DFT results

- MnBr2Cl (Pnna): r2SCAN+U+rVV10 nearest-neighbour bond length d(Mn–Cl) 2.43 Å, nearest-neighbour bond length d(Mn–Br) 2.47 Å
- Li2Ni3TeO8 (C2/m): r2SCAN+U electron effective mass 3.00 m₀
- Mg2NF (R-3m, no. 166): r²SCAN magnitude of the N quadrupole coupling constant 1.27 MHz, highest N NQR frequency 0.954 MHz, electric field gradient (EFG) V_zz at fluorine nuclei -1.75 ×10²¹ V/m², electric field gradient asymmetry η at the fluorine nucleus 0.00
- C8H4Br2O2 (C2/c, no. 15): r2SCAN+rVV10 ratio of bulk to shear moduli (K/G) 2.48, longitudinal wave speed c_L 2.92 km/s, transverse acoustic velocity 1.49 km/s, mean sound velocity v_m 1.67 km/s, Debye temperature 214 K, minimal lattice thermal conductivity (k_min) 0.60 W/(m K)
- monoclinic KClO3 (P21/m): r²SCAN hole effective mass at 19 degrees from the crystallographic c direction 7.1 m₀, hole effective mass at 19° from the a* axis 11 m₀, m_h* along b 12 m₀
- OsPb2TlO6 (P21/c, no. 14): r²SCAN magnetic moment at the Os site 0.47 Bohr magnetons
- antifluorite Li2Se: r²SCAN single-crystal elastic constant C11 70.6 GPa, single-crystal elastic constant C12 17.7 GPa, single-crystal elastic constant C44 30.0 GPa
- Fe5VZr2B2 (P4/mbm, no. 127): r²SCAN number of electrons in occupied 2p states per B atom 2.7, occupied B 2p band centre relative to E_F -3.73 eV
- Au5CuLa6 (Immm, no. 71): r²SCAN 400–700 nm absorption cross section per volume of a sphere in water in the small-particle limit 31 μm²/μm³, 700–1350 nm absorption cross section per volume of a sphere in water in the small-particle limit 7.3 μm²/μm³
- BaYb6Si7O24 (P21/m): r²SCAN magnetisation μ_0M 0.047 T
- MoV2Te6 (C2/m, no. 12): r2SCAN+rVV10 single-crystal elastic constant C11 44.5 GPa, single-crystal elastic constant C12 23.7 GPa, single-crystal elastic constant C13 17.4 GPa, single-crystal elastic constant C22 84.7 GPa, single-crystal elastic constant C23 12.4 GPa, single-crystal elastic constant C33 78.2 GPa
- Al6CuMn5 (Cmmm, no. 65): r²SCAN ΔH_f -0.3 eV/atom
- FeV2Ti (Immm, no. 71): r²SCAN imaginary dielectric function ε_2 (interband only) at 0.5 eV 20, imaginary dielectric function ε_2 (interband only) at 0.75 eV 26, imaginary dielectric function ε_2 (interband only) at 1 eV 36, imaginary dielectric function ε_2 (interband only) at 1.25 eV 44, imaginary dielectric function ε_2 (interband only) at 1.5 eV 41, imaginary dielectric function ε_2 (interband only) at 2 eV 38
- VBeKTe3 (P21/m, no. 11): r2SCAN+rVV10 average volume per atom 28 Å³/atom
- MgRh6Ir (Fm-3m): r²SCAN unscreened intraband plasma energy 7.47 eV, lowest bulk plasmon energy 22.06 eV, plasmonic FOM (−Re ε/Im ε) at 633 nm 1.3, fraction of incident sunlight absorbed by an opaque specimen 18 %, fraction of daylight transmitted by a 10-nm-thick film 14 %, average interband contribution to Im(ε) in the 800–2500 nm range 77
- InCuPr (P-62m, no. 189): r²SCAN PDOS(E_F) of praseodymium 5d orbitals per eV per atom of Pr 0.96, PDOS(E_F) of copper 3d orbitals per eV per atom of Cu 0.089, PDOS(E_F) of indium 5s orbitals per eV per atom of In 0.023, PDOS(E_F) of indium 5p orbitals per eV per atom of In 0.51
- Sc3Sb2S (P-3m1, no. 164): r²SCAN plasma frequency 3.24 eV, v_F,rms 5.34 ×10⁵ m/s, interconnect figure of merit ρλ 25.5 ×10⁻¹⁶ Ω m², min. plasma freq. 2.18 eV, maximum plasma frequency 3.65 eV, ρλ along the most favorable axis 20.2 ×10⁻¹⁶ Ω m²
- Ca2CuAl2 (Immm): r²SCAN average volume per atom 23 Å³/atom
- In2Rh3Mg (Cmmm, no. 65): r²SCAN mean Bader charge on magnesium atoms 1.60 e, mean Bader charge on rhodium atoms -0.96 e, mean Bader charge on indium atoms 0.63 e
- SnZn3Rh4 (R-3m, no. 166): r²SCAN R at λ = 450 nm 52 %, R at λ = 550 nm 53 %, R at λ = 633 nm 52 %, R at λ = 650 nm 51 %
- AmKFr2F6 (Fm-3m, no. 225): r²SCAN average volume per atom 23 Å³/atom
- FeEuKH6 (F-43m, no. 216): r²SCAN electric field gradient (EFG) V_zz at potassium nuclei 0.36 ×10²¹ V/m², electric field gradient asymmetry η at the potassium nucleus 0.00, magnitude of the K quadrupole coupling constant 0.520 MHz, highest K NQR frequency 0.260 MHz, electric field gradient (EFG) V_zz at europium nuclei 5.45 ×10²¹ V/m², electric field gradient asymmetry η at the europium nucleus 0.00
- K3HoP2O8 (P21/m, no. 11): r²SCAN single-crystal elastic constant C46 0.9 GPa
- PdAgRbF5 (Imma, no. 74): r²SCAN average spin moment m_s per Ag site including the moments it induces 1 Bohr magnetons
- Pd12Mn3Cr (P4/mmm, no. 123): r²SCAN log-log slope of magnetic moment versus volume 0.37, modulus of hydrostatic compression 163 GPa
- PdGd2RaO5 (P4/mbm, no. 127): r²SCAN electron effective mass 3.20 m₀
- Al3Au2NiZr2Sc (Amm2, no. 38): r²SCAN number of electrons in occupied 3d states per Sc atom 1.8, occupied Sc 3d band centre relative to E_F -2.02 eV, number of electrons in occupied 4d states per Zr atom 3.1, occupied Zr 4d band centre relative to E_F -2.15 eV, number of electrons in occupied 3d states per Ni atom 8.8, occupied Ni 3d band centre relative to E_F -2.35 eV
- YbCa2Te3 (P-3m1, no. 164): r2SCAN+rVV10 ΔH_f -1.9 eV/atom
- olivine-type Al2MgS4: r²SCAN electron effective mass m_e* along the c direction 0.47 m₀, electron effective mass m_e* along the a direction 0.58 m₀, m_e*[010] 2.1 m₀
- Ba3Ca2Au3 (Cmcm): r²SCAN PDOS(E_F) of barium 5d orbitals per eV per atom of Ba 1.13, PDOS(E_F) of calcium 3d orbitals per eV per atom of Ca 0.48, PDOS(E_F) of gold 5d orbitals per eV per atom of Au 0.045
- Ba2Si5N8 (Pmn21, no. 31): r2SCAN shifted to the HSE06 gap refractive index for 589 nm light polarised parallel to the a-axis 2.13, refractive index at 589 nm for light polarized along b 2.15, refractive index n_c at 589 nm 2.13
- TaSr2KO5 (Immm, no. 71): r2SCAN shifted to the HSE06 gap refractive index extrapolated to infinite wavelength 1.88, high-frequency dielectric constant 3.52, refractive index at 589 nm 1.91, long-wavelength birefringence 0.064, optical birefringence at 589 nm 0.068, Abbe number V_d 34